Formula	Case	Method	Remark	Result
clean TiN(100) surface	reaction SiH3(nBu) → SiH2(nBu)* + H* (SiH3(nBu) = butylsilane), 1.16 nm² cell	r²SCAN+rVV10	-	transition-state Bader charge of the reacting Ti atom 1.82 e; transition-state Bader charge of the reacting Si atom 1.71 e; transition-state Bader charge of the reacting H atom -0.49 e
clean (001) surface of C54-TiSi$_2$	reaction Ru(dmbd)(CO)3 → Ru(dmbd)(CO)2* + CO* (Ru(dmbd)(CO)3 = tricarbonyl(2,3-dimethylbutadiene)ruthenium), 1.57 nm² cell	r²SCAN+rVV10	other bonds change too; the slab has a lower form	transition-state Bader charge of the reacting Ti atom 1.34 e; transition-state Bader charge of the reacting Si atom 0.32 e; transition-state Bader charge of the reacting Ru atom 0.51 e; transition-state Bader charge of the reacting C atom -1.04 e
fluorinated anatase TiO2(101), with 5.2 terminal F and 5.2 bridging F per nm²	etch step *TiF2 + *O + HF(g) + H2O(g) → *TiF2-F + *O-H + H2O(g) (HF splitting its H-F bond over TiF2 and O, with H2O as the proton's relay), 1.16 nm² cell	r²SCAN+rVV10	the saddle covers only a later part of the step	transition-state Bader charge of the reacting Ti atom 2.43 e; transition-state Bader charge of the reacting F atom -0.69 e
hydroxylated (101) face of α-cristobalite (SiO$_2$) bearing 4.9 Q³ silanols per nm²	etch step (*O)TiF3 + HF(g) → *OH + TiF4(g) (HF breaking the last Ti-O back bond; once the site has reacted with 2 HF; Ti in place of the reacting Si atom; the site also has a dative bond to *OH), 1.63 nm² cell	r²SCAN+rVV10	charges from the smooth valence density	transition-state Bader charge q of the reacting titanium atom 2.43 e; transition-state Bader charge q of the reacting fluorine atom -0.77 e; transition-state Bader charge q of the reacting hydrogen atom 0.70 e
clean TiC(100) surface	reaction HfCl4 → HfCl3* + Cl*, 1.21 nm² cell	r²SCAN+rVV10	-	transition-state Bader charge of the reacting Ti atom 1.77 e; transition-state Bader charge of the reacting C atom -1.65 e; transition-state Bader charge of the reacting Hf atom 2.21 e; transition-state Bader charge of the reacting Cl atom -0.68 e
clean Co(0001)	reaction Ti(NMe2)4 → Ti(NMe2)3* + NMe2* (Ti(NMe2)4 = tetrakis(dimethylamido)titanium), 0.84 nm² cell	r²SCAN+rVV10	crowded by its periodic images; the saddle may be that of another motion	transition-state Bader charge of the reacting Ti atom 1.89 e; transition-state Bader charge of the reacting N atom -1.09 e